DFT results

Task: estimate the r2SCAN result for Ba$_{21}$OSe$_6$S$_8$F$_{12}$ (space group P31m).
Answer: total magnetic moment per atom 0.00 Bohr magnetons per atom

Q: What does r2SCAN give for Hf$_2$TaN$_3$ (space group P$\bar{3}$m1)?
A: The total magnetic moment per atom is 0.00 Bohr magnetons per atom.

Q: What does r²SCAN+rVV10 give for Ca9Sb2Te6 (space group P-31m)?
A: The total magnetic moment per atom is 0.00 Bohr magnetons per atom.

Q: What does r2SCAN give for Fe6Si2P (space group P-62m)?
A: The total magnetic moment per atom is 1.34 Bohr magnetons per atom.

Task: estimate the HSE06 result for Zn2Br2ClF (space group Cmc21).
Answer: total magnetic moment per atom 0.00 Bohr magnetons per atom

Q: What does r2SCAN give for Zn$_3$(BO$_3$)F$_3$ (space group P6$_3$/m)?
A: The total magnetic moment per atom is 0.00 Bohr magnetons per atom.

Task: estimate the r2SCAN result for Li$_2$Ni$_2$Ga$_2$Ge (space group R3m).
Answer: total magnetic moment per atom 0.00 Bohr magnetons per atom

Q: What does r2SCAN give for Ti2Pt3AlGe3 (space group P3m1)?
A: The total magnetic moment per atom is 0.00 Bohr magnetons per atom.